DFT results

- LuNbO₄ (P2₁, #4): MACE-MPA-0 (machine-learned potential) elastic Debye temperature θD 469.8 K
- InAlO₃ (Cm, #8): SevenNet-0 (machine-learned potential) elastic Debye temperature θD 379.5 K
- Cd4HgS5 (I-4m2): PBE elastic Debye temperature θD 205.5 K
- ordered AlP₀.₂As₀.₈ (Imm2, #44): PET-OMat-S (machine-learned potential) elastic Debye temperature θD 405.5 K
- TiVMo₂O₈ (P1̄, #2): CHGNet 0.3.0 (machine-learned potential) (remark: doubtful: it relaxed to a cell whose proportions differ from the given one's by over 8%) elastic Debye temperature θD 455.1 K
- NbSb₂O₇F (Cmmm, #65): SevenNet-0 (machine-learned potential) elastic Debye temperature θD 604.8 K
- ordered LaMg₀.₅Zn₀.₅ (P4/mmm, #123): PET-MAD-S 1.6 (machine-learned potential) elastic Debye temperature θD 178.4 K
- Li₆ZnGa₂ (C2/m, #12): PET-OMat-S (machine-learned potential) elastic Debye temperature θD 243.3 K
- LiAgCl₂ (Pmmn, #59): PET-MAD-S 1.6 (machine-learned potential) elastic Debye temperature θD 234.7 K
- In₆AsP₂Sb₃ (P31m, #157): r2SCAN (remark: doubtful: the k-mesh, or the interpolation on it, may be too coarse) elastic Debye temperature θD 215.6 K
- GaSc2AlO6 (R3): SevenNet-0 (machine-learned potential) elastic Debye temperature θD 642.3 K
- BaSr2Sn3O9 (P-3m1): rigid-ion Morse (force field) elastic Debye temperature θD 517.2 K
- Nb3Co8Al (C2/m): MACE-MPA-0 (machine-learned potential) elastic Debye temperature θD 443.6 K
- GaAlS₃ (C2/m, #12): PBEsol elastic Debye temperature θD 438.3 K
- In₂GaPAs₂ (Imm2, #44): PBE (remark: doubtful) elastic Debye temperature θD 275.4 K
- Li₂Na₅AgO₄ (C2/m, #12): PBE elastic Debye temperature θD 303.9 K
- Li2Zn2SbP (P-4m2): r2SCAN elastic Debye temperature θD 372.7 K
- ordered Mg₀.₅Zn₀.₅O (P4/mmm, #123): PBEsol elastic Debye temperature θD 695.6 K
- Mg2CdZnO4 (R3m): PBE elastic Debye temperature θD 534.1 K
- ScInAlBP4 (Cm): r2SCAN elastic Debye temperature θD 432.2 K
- ordered Na₀.₅Li₀.₅H₂OCl (Cmcm, #63): PBE elastic Debye temperature θD 361.9 K
- KRbSr2Cl6 (Cmmm): PET-MAD-S 1.6 (machine-learned potential) elastic Debye temperature θD 207.8 K
- In2AlN3 (Cm): PBE elastic Debye temperature θD 471.3 K
- LaScAlGaO6 (R3): PBEsol elastic Debye temperature θD 592.1 K